crystal	space group	method	remark	energy of mixing from Nb2C and Ta2C in the P-31m structure [meV/atom]
TaNb₅C₃	Cm, no. 8	LAK	doubtful: it includes the strain energy of another functional's geometry	-0.620
Ta5NbC3	Cm	AM05	doubtful: it includes the strain energy of another functional's geometry	-1.309
TaNbC	Cm, no. 8	LDA	doubtful: it includes the strain energy of another functional's geometry	-1.208